First-principles data

Q: What does r2SCAN give for germanium containing 10^20.12 gallium atoms per cm³ and grown at 800 °C (remark: in holes, at the solubility limit)?
A: The doping limit in cm⁻³ (log10) is 20.88.